At the GGA-PBEsol level, Al4CoRu5 [P4/mmm] shows a magnetic moment of 0.15 μB/atom.
At the HSE level, InNi3 [P6_3/mmc] (under biaxial strain of +1.5% in the (0001) plane) shows a magnetic moment of 0.42 μB/atom.
According to GGA-PBEsol, CsKTi2O12I2 [C2] (+1.6% biaxial strain in the (001) plane) has an energy relative to the unstrained cell of 1.491 meV/atom and a mean in-plane stress, positive in tension of 0.996 GPa.
According to HSE, BiIn [P4/nmm] (under biaxial strain of -2.4% in the (100) plane) (remark: doubtful) has a density of states within about 0.2 eV of the Fermi level of 0.131 states/eV per atom.